A palladium substitutional on zirconium (PdZr) in ordered Hf₀.₅Zr₀.₅O₂ (space group P2₁) (ordered phase of the alloy) was studied in r²SCAN (remark: the spin is unsure), where its local magnetic moment on the Pd atom in charge state +3, within its PAW sphere equals 0.14 μB, its local magnetic moment on the Pd atom in charge state -1, within its PAW sphere equals 0.62 μB and its local magnetic moment on the Pd atom in charge state -3, within its PAW sphere equals 0.79 μB.